{"formula": "CsCdAsSe3", "sg": "P21/c", "case": "Se vacancy, site 4e at 0.21 0.11 0.47", "xc": "r2SCAN+rVV10 with HSE06 band edges", "remark": "further charges may be stable", "luminescence band width at room temperature for capture of an electron by the defect with charge +1 [eV]": 0.46}